Simulation summary

Compound, Space group, System, measured, Method, Remark, Result
NaHTe, P4/nmm, -, -, BEEF-vdW, doubtful: it relaxed to a cell whose proportions differ from the given one's by over 8%, calculated min. direct gap 2.262 eV
C18H16Cl2N4Pd, P-1, at 2 GPa, -, DFT-LDA, doubtful, harmonic average of the effective mass of holes over crystal directions 4.802 m0
Zn7S3Te4, R3m, -, -, SevenNet-0 (machine-learned potential), -, K0 50 GPa
AuRhO2, P63/mmc, -, -, N12, without LO-TO splitting, highest phonon wavenumber at q = 0 (without LO–TO splitting) 624 cm⁻¹
β-tellurium dioxide, -, under 6 GPa, -, r2SCAN+D3(BJ), -, average electron effective mass 0.50 m0
Y2CoPdC, P4/mmm, +2% biaxial (001) strain at constant perpendicular cell length, -, BEEF-vdW, -, electronic DOS in a window of about ±0.2 eV centered on the Fermi energy 0.508 states/eV per atom; strain energy Es 11.01 meV/atom; half-trace of the in-plane stress tensor (compression negative) 4.740 GPa
AuSb3O6, P2/m, -, -, SevenNet-l3i5+D3(BJ) (machine-learned potential), -, E_f -0.94 eV/atom
YMn2Co2, I4/mmm, +0.5% equibiaxial strain in (110), -, MACE-MPA-0 (machine-learned potential), -, volume 15.7 Å³/atom
HfNbCrN3, C2, -, -, HSE06 hybrid DFT, -, total magnetic moment per atom 0.42 Bohr magnetons per atom
SrCu3InS4, Ama2, -, -, TASK, -, average electron effective mass 0.32 m0
Mg3LaZr2, P4/mmm, -, -, SevenNet-l3i5 (machine-learned potential), without LO-TO splitting, highest phonon wavenumber at q = 0 (without LO–TO splitting) 287 cm⁻¹
Hf6Co4Cu5Au, Amm2, uniaxially strained by -2.4% along [001], -, DFT (PBEsol), -, electronic DOS in a window of about ±0.4 eV centered on the Fermi energy 0.750 states/eV per atom; strain energy Es 3.901 meV/atom; stress along the uniaxial loading direction (positive for tension) -3.394 GPa
ordered Mg0.25Hg0.75S, R3m, +1.5% equibiaxial strain in (11-20), -, SevenNet-0 (machine-learned potential), -, volume 26.4 Å³/atom
Bi2GaSbTe6, Pm, Pm order with 50% unlike pairs, -, PET-OMat-S (machine-learned potential), doubtful: it includes the strain energy of another functional's geometry, relative energy vs. the Pm ordering with 30% heteroatomic pairs -0.974 meV/atom
NaS8, Cm, under 1.5 GPa, -, DFT (PBEsol), -, volume 22.0 Å³/atom
KZnInCl6, P312, -, -, optPBE-vdW, -, calculated min. direct gap 3.483 eV
Ba3Nb2O8, R-3m, constrained to the Sr3Nb2O8 lattice, -, DFT (PBEsol), -, average electron effective mass 0.70 m0
Rh2CoBi, I4/mmm, parallel spins, -, SCAN+rVV10, -, volume 15.2 Å³/atom
CdNi2, Pnma, -, -, HSE06 hybrid DFT, doubtful: the cell isn't fully relaxed, total magnetic moment per atom 0.54 Bohr magnetons per atom
B20 PtAl, P213, -, formation enthalpy = -47.95 kcal/mol (298 K), r2SCAN meta-GGA, -, E_f -1.12 eV/atom
HfPt2S6, C2/m, -, -, rev-vdW-DF2, -, volume 20.7 Å³/atom
Ge5Se5S, Cm, -, -, HSE06 hybrid DFT, -, calculated bandgap energy 0.00 eV
MnPtSi2, P21, moments aligned ferromagnetically, -, BEEF-vdW, -, electronic DOS in a window of about ±0.2 eV centered on the Fermi energy 0.281 states/eV per atom; near-EF spin polarization -24.84 %; maximum spin magnetic moment on a single atom 1.195 μB
Mo4CoRh, F-43m, -, -, r2SCAN meta-GGA, -, K0 216 GPa